Compound & Space group & Functional & Remark & Result \\
\hline
orthorhombic SSc$_{2}$Si & Cmcm, No. 63 & r2SCAN+rVV10 & - & density 3.51 g/cm³; decomposition energy (negative if stable) -2 meV per atom; cohesive energy per atom 5.61 eV/atom; density of states at the Fermi energy 0.44 per eV per atom \\
orthorhombic HfPTi$_{2}$ & Cmcm, No. 63 & DFT-r2SCAN & - & intrinsic resistivity at 300 K 41.1 μΩ cm \\
manganochromite (manganese(II) chromite) & - & Boltzmann equation in r2SCAN+U & without scattering by spins & lattice thermal conductivity anisotropy κ$_{max}$/κ$_{min}$ at room temperature (r2SCAN+U, BTE) 1.00; lattice thermal conductivity along the least conductive direction at room temperature (BTE, r2SCAN+U) 35.90 W m⁻¹ K⁻¹; average lattice thermal conductivity at room temperature (r2SCAN+U) 35.9 W m⁻¹ K⁻¹ \\
(112) tetragonal Ca$_{2}$GaZn$_{7}$ surface & P$\bar{4}$m2, No. 115 & DFT-r2SCAN & - & surface energy γ 0.88 J/m^2 \\
(210) orthorhombic CoCrSi surface & Pnma, No. 62 & DFT-r2SCAN & - & surface energy γ 2.31 J/m^2 \\
rhombohedral BiSc$_{2}$Se & R$\bar{3}$m, No. 166 & r2SCAN+rVV10 & - & bulk modulus B 76 GPa \\
tetragonal AgBS$_{2}$ & I$\bar{4}$2d, No. 122 & ensemble Monte Carlo (on r2SCAN's valleys corrected by HSE06) & - & (v$_{peak}$ − v$_{d}$(2E_peak))/v$_{peak}$ for electrons 24 %; peak electron drift velocity 1.67 10⁷ cm/s; E-field to attain 90% of max. electron velocity 59 kV/cm; MC-simulated electron mobility μ$_{n}$ along the applied field 420 cm² V⁻¹ s⁻¹; field strength at which the electron drift velocity v$_{d}$ peaks 83 kV/cm; electron ⟨E⟩ at 100 kV/cm 0.330 eV \\
trigonal barium cadmium tantalate & P$\bar{3}$m1, No. 164 & DFT-r2SCAN & - & static dielectric constant ε$_{0}$ 45.3 \\